Li8Cu3ZnGe4 (P-43m) by r2SCAN+rVV10 → spectral width of the transparent region above the lowest plasmon frequency 0.27 eV, spectral bandwidth of optical hyperbolicity 0.00 eV, chroma C* 61, CIELAB lightness 52, CIE a* 60, colour coordinate b* -11
Rb3Cu5Se5 (Imm2) by r2SCAN+rVV10 → spectral width of the transparent region above the lowest plasmon frequency 0.24 eV, spectral bandwidth of optical hyperbolicity 0.39 eV, chroma C* 3, CIELAB lightness 45, CIE a* 3, colour coordinate b* -2
AgPbO2 (R-3m) by DFT-r2SCAN → spectral width of the transparent region above the lowest plasmon frequency 0.55 eV, spectral bandwidth of optical hyperbolicity 0.18 eV, chroma C* 1, CIELAB lightness 53, CIE a* 0.00, colour coordinate b* -1
Sc3O2S2 (R-3m) by DFT-r2SCAN → spectral width of the transparent region above the lowest plasmon frequency 0.00 eV, spectral bandwidth of optical hyperbolicity 0.97 eV, chroma C* 7, CIELAB lightness 48, CIE a* -3, colour coordinate b* -6
RbBa3Ca12Nb16O48 (Pmmm) by DFT-r2SCAN → spectral width of the transparent region above the lowest plasmon frequency 2.73 eV, spectral bandwidth of optical hyperbolicity 0.00 eV, chroma C* 73, CIELAB lightness 40, CIE a* 69, colour coordinate b* 23
CsBaTaWO6 (F-43m) by DFT-r2SCAN → spectral width of the transparent region above the lowest plasmon frequency 0.16 eV, chroma C* 34, CIELAB lightness 38, CIE a* 30, colour coordinate b* 17, plasma energy (minimum over polarisation directions) 0.95 eV
CaNd5P2S4 (C2/m) by DFT-r2SCAN → spectral width of the transparent region above the lowest plasmon frequency 0.23 eV, spectral bandwidth of optical hyperbolicity 0.00 eV, chroma C* 22, CIELAB lightness 39, CIE a* -6, colour coordinate b* -21
Na4GaVO4 (R-3m) by DFT-r2SCAN → spectral width of the transparent region above the lowest plasmon frequency 0.95 eV, chroma C* 52, CIELAB lightness 68, CIE a* 12, colour coordinate b* 51, plasma energy (minimum over polarisation directions) 0.13 eV
PbCuOTe (P4/nmm) by DFT-r2SCAN → spectral width of the transparent region above the lowest plasmon frequency 0.00 eV, spectral bandwidth of optical hyperbolicity 0.09 eV, chroma C* 14, CIELAB lightness 40, CIE a* 3, colour coordinate b* -14
Sc2ZrN3 (Immm) by r2SCAN+rVV10 → spectral width of the transparent region above the lowest plasmon frequency 0.61 eV, spectral bandwidth of optical hyperbolicity 0.00 eV, chroma C* 60, CIELAB lightness 38, CIE a* 56, colour coordinate b* -19
CuZnS2 (R3m) by DFT-r2SCAN → spectral width of the transparent region above the lowest plasmon frequency 2.17 eV, spectral bandwidth of optical hyperbolicity 0.00 eV, chroma C* 42, CIELAB lightness 31, CIE a* 42, colour coordinate b* -3
Rb6K6WO6 (R-3) by DFT-r2SCAN → spectral width of the transparent region above the lowest plasmon frequency 2.67 eV, spectral bandwidth of optical hyperbolicity 0.00 eV, chroma C* 50, CIELAB lightness 38, CIE a* 36, colour coordinate b* 35
Ta3SeS8 (P21/m) by DFT-r2SCAN → spectral width of the transparent region above the lowest plasmon frequency 0.00 eV, spectral bandwidth of optical hyperbolicity 0.56 eV, chroma C* 5, CIELAB lightness 68, CIE a* 0.00, colour coordinate b* 5
Sr3Ag8TiNb3O13 (P4/nmm) by r2SCAN+rVV10 → spectral width of the transparent region above the lowest plasmon frequency 1.06 eV, spectral bandwidth of optical hyperbolicity 0.87 eV, chroma C* 63, CIELAB lightness 63, CIE a* 14, colour coordinate b* 61
K4Ba3Bi7O21 (R3) by r2SCAN+rVV10 → spectral width of the transparent region above the lowest plasmon frequency 0.30 eV, spectral bandwidth of optical hyperbolicity 0.00 eV, chroma C* 6, CIELAB lightness 38, CIE a* -5, colour coordinate b* -4
ScZr6N8 (Fm-3m) by DFT-r2SCAN → spectral width of the transparent region above the lowest plasmon frequency 0.00 eV, spectral bandwidth of optical hyperbolicity 0.00 eV, chroma C* 27, CIELAB lightness 44, CIE a* 21, colour coordinate b* -17
Ba6Bi3O2 (I4/mmm) by DFT-r2SCAN → spectral width of the transparent region above the lowest plasmon frequency 0.85 eV, spectral bandwidth of optical hyperbolicity 0.00 eV, chroma C* 4, CIELAB lightness 58, CIE a* -1, colour coordinate b* -4
YSc6Se8 (Fm-3m) by DFT-r2SCAN → spectral width of the transparent region above the lowest plasmon frequency 0.00 eV, spectral bandwidth of optical hyperbolicity 0.00 eV, chroma C* 33, CIELAB lightness 36, CIE a* 12, colour coordinate b* -31
Na2TaN2 (R-3m) by r2SCAN+rVV10 → spectral width of the transparent region above the lowest plasmon frequency 0.00 eV, spectral bandwidth of optical hyperbolicity 0.50 eV, chroma C* 13, CIELAB lightness 52, CIE a* -6, colour coordinate b* -11
ScTi4Si2N8 (R-3m) by DFT-r2SCAN → spectral width of the transparent region above the lowest plasmon frequency 0.00 eV, spectral bandwidth of optical hyperbolicity 0.45 eV, chroma C* 3, CIELAB lightness 47, CIE a* 2, colour coordinate b* -1
Na2As (I4/mcm) by DFT-r2SCAN → spectral width of the transparent region above the lowest plasmon frequency 0.54 eV, spectral bandwidth of optical hyperbolicity 2.54 eV, chroma C* 3, CIELAB lightness 75, CIE a* -1, colour coordinate b* 3
Nd3Th4N7 (R3) by DFT-r2SCAN → spectral width of the transparent region above the lowest plasmon frequency 0.40 eV, spectral bandwidth of optical hyperbolicity 0.00 eV, chroma C* 54, CIELAB lightness 44, CIE a* 54, colour coordinate b* 0.0
LuS2 (P4/nmm) by DFT-r2SCAN → spectral width of the transparent region above the lowest plasmon frequency 0.00 eV, spectral bandwidth of optical hyperbolicity 2.03 eV, chroma C* 45, CIELAB lightness 74, CIE a* 5, colour coordinate b* 44
SrSc4O6 (Cmcm) by DFT-r2SCAN → spectral width of the transparent region above the lowest plasmon frequency 2.89 eV, spectral bandwidth of optical hyperbolicity 0.69 eV, chroma C* 66, CIELAB lightness 59, CIE a* 24, colour coordinate b* 62
Li12Mg4Pd5Ge5Te3 (R3m) by r2SCAN+rVV10 → spectral width of the transparent region above the lowest plasmon frequency 0.00 eV, spectral bandwidth of optical hyperbolicity 0.14 eV, chroma C* 31, CIELAB lightness 42, CIE a* 14, colour coordinate b* -28
Sc11ZrO16 (I4/mmm) by DFT-r2SCAN → spectral width of the transparent region above the lowest plasmon frequency 0.29 eV, spectral bandwidth of optical hyperbolicity 0.01 eV, chroma C* 60, CIELAB lightness 63, CIE a* 42, colour coordinate b* 42
double perovskite Sr2VMoO6 by DFT-r2SCAN → spectral width of the transparent region above the lowest plasmon frequency 1.66 eV, chroma C* 79, CIELAB lightness 52, CIE a* 71, colour coordinate b* 36, plasma energy (minimum over polarisation directions) 0.04 eV
LiSc3O3N (Pm-3m) by DFT-r2SCAN → spectral width of the transparent region above the lowest plasmon frequency 1.87 eV, spectral bandwidth of optical hyperbolicity 0.00 eV, chroma C* 70, CIELAB lightness 57, CIE a* 25, colour coordinate b* 66
K12TaO6 (R-3) by DFT-r2SCAN → spectral width of the transparent region above the lowest plasmon frequency 0.33 eV, spectral bandwidth of optical hyperbolicity 0.00 eV, chroma C* 20, CIELAB lightness 36, CIE a* 10, colour coordinate b* 17
Zr4S5 (C2/m) by DFT-r2SCAN → spectral width of the transparent region above the lowest plasmon frequency 0.00 eV, spectral bandwidth of optical hyperbolicity 0.39 eV, chroma C* 17, CIELAB lightness 85, CIE a* -4, colour coordinate b* 17
Lu3AsSeS (Imm2) by r2SCAN+rVV10 → spectral width of the transparent region above the lowest plasmon frequency 0.00 eV, spectral bandwidth of optical hyperbolicity 0.00 eV, chroma C* 33, CIELAB lightness 47, CIE a* 32, colour coordinate b* -6
Sc5O6 (C2/m) by DFT-r2SCAN → spectral width of the transparent region above the lowest plasmon frequency 2.54 eV, spectral bandwidth of optical hyperbolicity 0.00 eV, chroma C* 29, CIELAB lightness 86, CIE a* -6, colour coordinate b* 29